the gas-phase dissociative electron attachment e⁻ + SiHCl2Br → SiHCl2⁻ + Br
functional: ωB97M-V//ωB97X-D3(BJ)
remark: not checked against measurements
0 K thermochemical limit for the reaction: 1.53 eV

gas-phase ion-pair formation e⁻ + SiH3CH2SiH2Me → SiH3CHSiH2CH3⁺ (rearranged) + H⁻ + e⁻, parent molecule: 1,3-disilabutane
functional: r²SCAN-D4//ωB97X-D3(BJ)
remark: not checked against measurements
0 K thermochemical limit for the reaction: 9.36 eV

dissociative ionization of gas-phase ReO3(NH2) by electron impact to give ReO2(NH2)⁺ + O + 2e⁻
functional: B2GP-PLYP-D3(BJ)//ωB97X-D3(BJ)
remark: not checked against measurements
0 K thermochemical limit for the reaction: 14.87 eV

gas-phase dissociative ionization e⁻ + CrO2H(OiPr) → Cr(O)H(OiPr)⁺ + O + 2 e⁻
functional: ωB97M-V//ωB97X-D3(BJ)
remark: not checked against measurements; the double hybrid and the other functionals disagree
0 K thermochemical limit for the reaction: 13.27 eV

dissociative ionization of gas-phase SOBr by electron impact to give SO⁺ + Br + 2e⁻
functional: B2GP-PLYP-D3(BJ)//ωB97X-D3(BJ)
remark: not checked against measurements
0 K thermochemical limit for the reaction: 12.01 eV

gas-phase dissociative ionization e⁻ + AlEt2Cl → AlEt2⁺ + Cl + 2 e⁻
functional: r²SCAN-D4//ωB97X-D3(BJ)
remark: not checked against measurements
0 K thermochemical limit for the reaction: 11.35 eV

gas-phase dissociative electron attachment e⁻ + BH(OMe) → BH + OCH3⁻
functional: CCSD(T)//ωB97X-D3(BJ)
remark: not checked against measurements
0 K thermochemical limit for the reaction: 3.45 eV

gas-phase electron-impact dissociative ionization Fe(CO)2(NO)2 + e⁻ → CO⁺ + Fe(CO)(NO)2 + 2e⁻
functional: PBE0-D3(BJ)//ωB97X-D3(BJ)
remark: not checked against measurements
0 K thermochemical limit for the reaction: 15.10 eV

dissociative ionization of gas-phase PH2Cl by electron impact to give PHCl⁺ + H + 2e⁻
functional: PBE0-D3(BJ)//ωB97X-D3(BJ)
remark: not checked against measurements
0 K thermochemical limit for the reaction: 12.33 eV

reaction CHF2CF2(g) + e⁻ → CHF2CF(g) + F⁻(g), parent molecule: 1,1,2,2-tetrafluoroethyl radical
functional: PBE0-D3(BJ)//ωB97X-D3(BJ)
remark: not checked against measurements
0 K thermochemical limit for the reaction: 1.79 eV

gas-phase dissociative ionization e⁻ + Co(CO)(NO)(CNMe) → Co(CO)(NO)⁺ + CNMe + 2 e⁻, CNMe: methyl isocyanide
functional: B2GP-PLYP-D3(BJ)//ωB97X-D3(BJ)
remark: not checked against measurements
0 K thermochemical limit for the reaction: 8.87 eV

the gas-phase dissociative electron attachment e⁻ + CBrI → CBr + I⁻
functional: B2GP-PLYP-D3(BJ)//ωB97X-D3(BJ)
remark: not checked against measurements
0 K thermochemical limit for the reaction: -0.92 eV